| formula | symmetry | case | theory | remark | overall reaction energy per atom removed [eV] |
|---|---|---|---|---|---|
| GaF3 (bulk) | R-3c | etch reaction GaF3(s) + 2 H2(g) → GaH2F(g) + 2 HF(g) | ωB97M-V//r2SCAN+rVV10 | only r2SCAN+rVV10 has a lab check's verdict | 3.60 |
| AlF3 (bulk) | R-3c | etch reaction AlF3(s) + 3 Htfac(g) → Al(tfac)3(g) + 3 HF(g) (tfac = trifluoroacetylacetonate) | RPBE//r2SCAN+rVV10 | only r2SCAN+rVV10 has a lab check's verdict | 1.56 |
| β-ZrF4(100) with one ZrF4 adunit | - | reaction Zr* + 4 F* + SiBr4(g) → ZrF3Br(g) + SiFBr3(g) at the added Zr atom (originally bonded to 6 F), 1.54 nm^2 surface supercell | HSE06-D3(BJ)//r2SCAN+rVV10 | r2SCAN+rVV10 missed its lab check on which materials etch | 1.35 |
| FeF3 (bulk) | R-3c | etch reaction FeF3(s) + Hacac(g) → FeF2(acac)(g) + HF(g) | HSE06-D3(BJ)//r2SCAN+rVV10 | only r2SCAN+rVV10 has a lab check's verdict | 1.58 |
| LiF(100) | - | reaction Li* + F* + N2H4(g) → Li vacancy + LiF(N2H4)(g) at a top Li atom (originally bonded to 5 F), 1.18 nm² cell | HSE06-D3(BJ)//r2SCAN+rVV10 | not checked against measurements | 3.19 |
| PdCl2 (bulk) | Pnnm | etch reaction PdCl2(s) + HNMe2(g) → PdCl(NMe2)(g) + HCl(g) | rev-vdW-DF2//r2SCAN+rVV10 | only r2SCAN+rVV10 has a lab check's verdict; another spin state is close in energy | 2.82 |
| fluorinated rutile SnO2(110) surface with F coverage of 9.3 nm⁻² | - | reaction Sn* + 4 F* + 3 CH3SH(g) → Sn vacancy + SnF(SCH3)3(g) + 3 HF(g) at a top Sn atom (originally bonded to 5 O and 1 F), 1.29 nm^2 surface supercell | r2SCAN+rVV10 | this method missed its lab check on which materials etch; sensitive to the slab's thickness | 5.38 |
| chlorinated monoclinic HfO2(-111) surface at a Cl coverage of 9.2 nm⁻² | - | reaction Hf* + 4 Cl* + 4 CF3COOH(g) → Hf vacancy + Hf(CF3COO)4(g) + 4 HCl(g) at a top Hf atom (originally bonded to 4 O and 3 Cl), 1.31 nm^2 surface supercell | r2SCAN+rVV10 | this method missed its lab check on which materials etch; includes the strain of a crowded layer; may include a rearrangement of the surface | 1.37 |
| β-PbF2(111) surface | - | reaction Pb* + 2 F* + H2(g) → Pb vacancy + PbHF(g) + HF(g) at a top Pb atom (originally bonded to 7 F), 1.35 nm^2 surface supercell | ωB97M-V//r2SCAN+rVV10 | r2SCAN+rVV10 missed its lab check on which materials etch; may include a rearrangement of the surface; the vacancy's form may be peculiar to r2SCAN+rVV10 | 4.00 |
| CuCl2(001) | - | reaction Cu* + 2 Cl* + 2 H2O(g) → Cu vacancy + Cu(OH)2(g) + 2 HCl(g) at a top Cu atom (originally bonded to 4 Cl), 1.67 nm^2 surface supercell | rev-vdW-DF2//r2SCAN+rVV10 | r2SCAN+rVV10 missed its lab check on which materials etch; a lower magnetic state may exist; a structure isn't fully relaxed; its electronic state is in doubt | 4.24 |
| SnF4(001) | - | reaction Sn* + 4 F* + 2 SiH4(g) → Sn vacancy + SnH2F2(g) + 2 SiH3F(g) at a top Sn atom (originally bonded to 6 F), 1.65 nm^2 surface supercell | ωB97M-V//r2SCAN+rVV10 | r2SCAN+rVV10 missed its lab check on which materials etch | 2.39 |
| InF3 (bulk) | R-3c | etch reaction InF3(s) + 3 CH3SH(g) → In(SCH3)3(g) + 3 HF(g) | r2SCAN+rVV10 | - | 2.66 |
| MnCl2(10-14) | - | reaction Mn* + 2 Cl* + 2 CH3CN(g) → Mn vacancy + MnCl2(CH3CN)2(g) at a top Mn atom (originally bonded to 5 Cl), 1.58 nm^2 surface supercell | ωB97M-V//r2SCAN+rVV10 | not checked against measurements | 1.54 |
| bulk CuCl | F-43m | etch reaction CuCl(s) + 2 N2H4(g) → CuCl(N2H4)2(g) | r2SCAN+rVV10 | - | -0.06 |
| β-ZrF4(100) surface | - | reaction Zr* + 4 F* + 3 CH3COOH(g) → Zr vacancy + ZrF(CH3COO)3(g) + 3 HF(g) at a top Zr atom (originally bonded to 6 F), 1.54 nm^2 surface supercell | r2SCAN+rVV10 | this method missed its lab check on which materials etch | 3.66 |
| BaF2(111) | - | reaction Ba* + 2 F* + SiCl4(g) → Ba vacancy + BaFCl(g) + SiFCl3(g) at a top Ba atom (originally bonded to 7 F), 1.48 nm² cell | ωB97M-V//r2SCAN+rVV10 | r2SCAN+rVV10 missed its lab check on which materials etch | 5.35 |
| MgF2 (bulk) | P42/mnm | etch reaction MgF2(s) + Hdmae(g) → MgF(dmae)(g) + HF(g) (dmae = 2-dimethylaminoethoxide) | RPBE//r2SCAN+rVV10 | only r2SCAN+rVV10 has a lab check's verdict | 3.06 |
| surface-fluorinated monoclinic HfO2(-111) (F coverage: 18.3 atoms/nm²) | - | reaction Hf* + 4 F* + 2 Sn(acac)2(g) → Hf vacancy + HfF2(acac)2(g) + 2 SnF(acac)(g) at a top Hf atom (originally bonded to 6 F; already out on the surface, 6.3 Å from its lattice site), rebuilt surface geometry, in-plane cell area 1.31 nm² | RPBE//r2SCAN+rVV10 | r2SCAN+rVV10 missed its lab check on which materials etch; the surface has many rebuilt forms, and lower ones may exist; the surface is metastable, as it has a lower form | -0.05 |
| ZnF2 (bulk) | P42/mnm | etch reaction ZnF2(s) + NMe3(g) → ZnF2(NMe3)(g) | HSE06-D3(BJ)//r2SCAN+rVV10 | only r2SCAN+rVV10 has a lab check's verdict | 1.54 |
| NiF2 (bulk) | P42/mnm | etch reaction NiF2(s) + CH3OH(g) → NiF(OCH3)(g) + HF(g) | r2SCAN+rVV10 | - | 3.57 |
| CaF2(111) | - | reaction Ca* + 2 F* + H(Me2amd)(g) → Ca vacancy + CaF(Me2amd)(g) + HF(g) (Me2amd = N,N'-dimethylacetamidinate) at a top Ca atom (originally bonded to 7 F), 1.52 nm^2 surface supercell | HSE06-D3(BJ)//r2SCAN+rVV10 | r2SCAN+rVV10 missed its lab check on which materials etch | 6.64 |
| fivefold site of ScF3(100) | - | reaction Sc* + 3 F* + 2 iPrOH(g) → Sc vacancy + ScF(OiPr)2(g) + 2 HF(g) at a top Sc atom (originally bonded to 5 F), 1.62 nm^2 surface supercell | RPBE//r2SCAN+rVV10 | r2SCAN+rVV10 missed its lab check on which materials etch; includes a rearrangement of the surface; the vacancy's form may be peculiar to r2SCAN+rVV10 | 5.77 |
| SrF2(111) | - | reaction Sr* + 2 F* + SiBr4(g) → Sr vacancy + SrFBr(g) + SiFBr3(g) at a top Sr atom (originally bonded to 7 F), 1.29 nm^2 surface supercell | HSE06-D3(BJ)//r2SCAN+rVV10 | r2SCAN+rVV10 missed its lab check on which materials etch | 5.71 |
| fluorinated anatase TiO2(101) carrying 10.3 F/nm² | - | reaction Ti* + 4 F* + SiI4(g) → Ti vacancy + TiF3I(g) + SiFI3(g) at a top Ti atom (originally bonded to 4 O and 2 F), 1.16 nm^2 surface supercell | rev-vdW-DF2//r2SCAN+rVV10 | r2SCAN+rVV10 missed its lab check on which materials etch | 2.71 |
| LaCl3(10-10) | - | reaction La* + 3 Cl* + SMe2(g) → La vacancy + LaCl3(SMe2)(g) at a top La atom (originally bonded to 8 Cl), 1.96 nm^2 surface supercell | HSE06-D3(BJ)//r2SCAN+rVV10 | not checked against measurements | 3.98 |
| bulk CdF2 | Fm-3m | etch reaction CdF2(s) + 2 HCOOH(g) → Cd(HCOO)2(g) + 2 HF(g) | rev-vdW-DF2//r2SCAN+rVV10 | only r2SCAN+rVV10 has a lab check's verdict | 1.84 |
| YF3(010) | - | reaction Y* + 3 F* + 3 HI(g) → Y vacancy + YI3(g) + 3 HF(g) at a top Y atom (originally bonded to 8 F), 1.66 nm^2 surface supercell | ωB97M-V//r2SCAN+rVV10 | r2SCAN+rVV10 missed its lab check on which materials etch | 6.96 |
| CoCl2(10-14) with one added CoCl2 unit | - | reaction Co* + 2 Cl* + N2H4(g) → CoCl2(N2H4)(g) at the added Co atom (originally bonded to 4 Cl), 1.49 nm² cell | RPBE//r2SCAN+rVV10 | not checked against measurements; its electronic state is in doubt | -0.57 |
| CuBr(110) | - | reaction Cu* + Br* + 2 NH3(g) → Cu vacancy + CuBr(NH3)2(g) at a top Cu atom (originally bonded to 3 Br), 1.78 nm^2 surface supercell | RPBE//r2SCAN+rVV10 | not checked against measurements; the whole slab distorted, so it may not be the real surface | -0.07 |
| CuO(111) at zero adsorbate coverage | - | reaction Cu* + 2 HCl(g) + 2 NH3(g) → Cu vacancy holding 2 H + CuCl2(NH3)2(g) at a top Cu atom (originally bonded to 3 O), 1.39 nm^2 surface supercell | RPBE//r2SCAN+rVV10 | not checked against measurements; another spin state is close in energy; its electronic state is in doubt; r2SCAN+rVV10 distorts this crystal's cell | -2.18 |
| bare α-Al2O3(0001) | - | reaction Al* + 3 HCl(g) + NMe3(g) → Al vacancy holding 3 H + AlCl3(NMe3)(g) at a top Al atom (originally bonded to 3 O), 1.37 nm² cell | rev-vdW-DF2//r2SCAN+rVV10 | not checked against measurements | -2.99 |
| fluorinated Y2O3(111) surface of the bixbyite phase at a F coverage of 3.1 nm⁻² | - | reaction Y* + 3 F* + 3 HCOOH(g) → Y vacancy + Y(HCOO)3(g) + 3 HF(g) at a top Y atom (originally bonded to 3 O and 3 F), 1.94 nm^2 surface supercell | r2SCAN+rVV10 | this method missed its lab check on which materials etch | 8.11 |